| crystal | space group | case | method | E_vac − EF [eV] |
|---|---|---|---|---|
| BiInAu (112̄0) | No. 156 | 7.0 Å thick film | HSE06 hybrid DFT | 4.23 |
| MoTa₃ (100) | No. 51 | 9.2 Å thick film | r2SCAN meta-GGA | 4.78 |
| AgZrHf (110) | No. 123 | 6.8 Å thick film | DFT-LDA | 3.45 |
| Hf3RhCo2Al3 | P-62m | (10-10) surface, 17.8 Å film | r²SCAN+rVV10 | 4.11 |